DFT results

Within SevenNet-0 (machine-learned potential), FeMnLa₃Sb₃O₁₄ (space group R3̄m) is found to have an elastic stiffness constant C44 of 68.84 GPa, a Γ-point frequency of the computational cell's topmost phonon branch of 677.3 cm^-1, an energy of mixing ΔE_mix (reference states: La₃Mn₂Sb₃O₁₄ and La₃Fe₂Sb₃O₁₄, both in space group R3̄m) of 2.380 meV/atom, a ν (Hill average) of 0.298, a longitudinal sound speed in the polycrystalline material of 6.164 km/s and a transverse sound velocity v_t of the polycrystalline aggregate of 3.306 km/s.
Ta₂ScYO₈ (space group P2) was studied in MACE-MPA-0 (machine-learned potential), where its G_VRH equals 53.10 GPa, its E_Hill equals 141.9 GPa, its ν (Hill average) equals 0.337, its longitudinal sound speed in the polycrystalline material equals 5.608 km/s, its transverse sound velocity v_t of the polycrystalline aggregate equals 2.784 km/s and its θ_D from elastic constants equals 399.8 K.
The (112̄0) surface plane of LiRbGeF₆ (space group P312) (5.2 Å film) was studied in DFT (r2SCAN), where its conduction band minimum below the vacuum level equals 2.22 eV.
A (100) film of PdCu3 (about 7 Å thick, with Zn for the outermost Cu) was studied in DFT (PBEsol), where its average nearest-neighbor distance ⟨d_NN⟩ equals 2.541 angstrom, its vertical height h between the lowest and highest atoms equals 5.691 angstrom and its separation between a replacement atom and the closest atom in the rest of the thin film equals 2.525 angstrom.
Within DFT (PBEsol), the (110) surface of LaTa2Ru3 (space group P4/mmm) (6.6 Å film) is found to have a surface energy of 2.12 J m-2.
Within DFT (PBEsol), Al₉Hf₂Sc (space group P4/mmm) is found to have a density of states within about 0.4 eV of the Fermi energy of 0.370 states/eV per atom.
In-site Hf (site 2 of 2) in GaIn₂As₃ (space group R3) (1 in 8) was studied in r²SCAN+D3(BJ)-ATM+SOC (remark: doubtful: it includes the strain energy of another functional's geometry), where its energy of substitution equals 0.48 eV.
Within DFT (PBEsol), neutral Co on the Si site in NiCoV₂Si₂ (space group P4̄m2) (24-atom cell) is found to have an average nearest-neighbor outward relaxation at the defect site of 0.083 angstrom and a greatest distance moved by any host atom of 0.094 angstrom.
P-site Te (site 2 of 3) in In₇P₃As₃Sb (space group Imm2) (1 in 6) was studied in DFT (r2SCAN), where its energy of substitution equals 0.67 eV.
Within HISS+SOC, a neutral S vacancy defect (site 1 of 3) in SnTaS₃Se (space group P3m1) (24-atom cell) is found to have a density of states within about 0.4 eV of the Fermi energy of 0.096 states/eV per atom.
Within SevenNet-0 (machine-learned potential), a neutral Ge vacancy defect (site 1 of 2) in FeMn₂Ge₃ (space group Cmmm) (36-atom cell, from the pure elements) is found to have an energy of formation of 1.75 eV.
Ga-site Zn (5-fold site) in Ga₆NiCa (space group P4/mmm) (1 in 24) was studied in DFT (r2SCAN), where its lattice parameter along the a axis equals 4.172 angstrom, its lattice parameter c equals 8.076 angstrom, its avg. dopant–NN distance (5 neighbors) equals 2.507 angstrom and its ΔV/V (per-atom volumes) equals -0.393 %.
BeCdHgS3 (space group P3m1) was studied in vdW-DF3-opt1 (remark: doubtful: it includes the strain energy of another functional's geometry), where its formation energy per atom equals -0.59 eV atom⁻¹.
Ba-site K in Zn₃AgAu₄Ba₂ (space group C222) (1 in 6) was studied in DFT (PBEsol), where its density of states within about 0.4 eV of the Fermi energy equals 0.396 states/eV per atom.
The (100) surface of Ni2GaGe2 (space group Pmmn) (8.0 Å film) was studied in HISS+SOC, where its density of states within about 0.2 eV of the Fermi energy equals 0.249 states/eV per atom.
Sc₄AsBi₃ (space group Cmmm) was studied in DFT (PBEsol), where its theoretical band gap equals 0.00 eV.
A neutral Ni vacancy defect (next to 8 Co, 2 Cu and 2 Ni) in CuNi₃Co₆ (space group Amm2) (30-atom cell) was studied in BEEF-vdW, where its density of states within about 0.4 eV of the Fermi energy equals 1.067 states/eV per atom, its spin polarization near the Fermi level equals -71.57 %, its M_tot per cell equals 35.35 μ_B and its maximum local spin moment equals 1.746 μ_B.
Within r²SCAN+D4, Al substituting for Zn in ZnN6 (space group P1) (1 in 4) (remark: doubtful: the cells may differ in a second way, such as a distortion that only some of them made, so their differences needn't come from the stated change) is found to have an energy of substitution of -0.53 eV.
Within hybrid DFT (HSE06), the (11-20) surface of NiPt (space group P3m1) (8.0 Å film) (remark: doubtful: it includes the strain energy of another functional's geometry) is found to have a surface energy of 1.94 J m-2.
The (112̄0) surface plane of Al₂GdSi₂ (space group P3̄m1) (6.3 Å film) was studied in DFT (r2SCAN) (remark: doubtful: it includes the strain energy of another functional's geometry), where its surface energy equals 1.13 J m-2.
cobalt monosilicide (CoSi) (space group R3̄m) was studied in hybrid DFT (HSE06), where its magnetization M equals 0.48 μB/atom.
CdMg5Te6 (space group Cm) was studied in SevenNet-l3i5+D3(BJ) (machine-learned potential), where its V/N equals 33.3 Å^3/atom.
Within DFT-LDA, GaInAsSb (space group Pmm2) (remark: doubtful: it includes the strain energy of another functional's geometry) is found to have an energy of mixing ΔE_mix (reference states: Ga₂AsSb and In₂AsSb, both in space group P4̄m2) of 15.01 meV/atom.
Zn₂Cd₃S₃Te₂ (space group Cm) was studied in vdW-DF2 (remark: doubtful), where its hole effective mass (harmonic mean over directions) equals 0.164 m₀.